Simulation summary

r2SCAN meta-GGA predicts that Cr<sub>4</sub>GaCoS<sub>8</sub> (F-43m) has a distance to the next valence band of its spin of 0.43 eV.

r2SCAN+U predicts that Ta<sub>4</sub>MnBa<sub>3</sub>O<sub>15</sub> (P4/mbm) has a distance to the next valence band of its spin of 0.00 eV.

r2SCAN+U gives Ta<sub>2</sub>Ni<sub>4</sub>O<sub>9</sub> (P-3c1) a distance to the next valence band of its spin of 0.00 eV.

r2SCAN+rVV10 gives UIBr<sub>6</sub> (C2/m) a distance to the next valence band of its spin of 0.06 eV and a distance to the valence top of the other spin of 0.11 eV.

r2SCAN+U predicts that NiCuBaF<sub>7</sub> (C2) has a distance to the next valence band of its spin of 0.00 eV.

r2SCAN+U predicts that FeLaBaO<sub>4</sub> (I4mm) has a distance to the next valence band of its spin of 0.10 eV.

r2SCAN+U gives MnCmTeO<sub>6</sub> (C2/c) a distance to the next valence band of its spin of 0.01 eV.

r2SCAN+rVV10 predicts that NpAgTlSe<sub>3</sub> (Cmcm) has a distance to the next valence band of its spin of 0.02 eV.

r2SCAN meta-GGA gives TaYbSr<sub>2</sub>O<sub>6</sub> (P2<sub>1</sub>/c) a distance to the next valence band of its spin of 0.00 eV.

r2SCAN+U predicts that Fe<sub>3</sub>V<sub>2</sub>WP<sub>6</sub>O<sub>24</sub> (R3) has a distance to the next valence band of its spin of 0.00 eV and a distance to the valence top of the other spin of 0.35 eV.

r2SCAN+U gives USrRbCl<sub>6</sub> (P-31c) a distance to the next valence band of its spin of 0.00 eV.

r2SCAN+U predicts that VSn<sub>2</sub>Ba<sub>3</sub>O<sub>9</sub> (C2/m) has a distance to the next valence band of its spin of 0.97 eV.

r2SCAN+U predicts that MnMgF<sub>4</sub> (C2/c) has a distance to the next valence band of its spin of 0.03 eV.

r2SCAN+U gives A-site ordered spinel Cr<sub>4</sub>GaLiO<sub>8</sub> a distance to the next valence band of its spin of 0.00 eV.

r2SCAN meta-GGA gives IrCsHF<sub>6</sub> (P1) a distance to the next valence band of its spin of 0.17 eV and a distance to the valence top of the other spin of 0.25 eV.

r2SCAN+rVV10 gives TcLi<sub>2</sub>I<sub>6</sub> (R-3) a distance to the next valence band of its spin of 0.03 eV.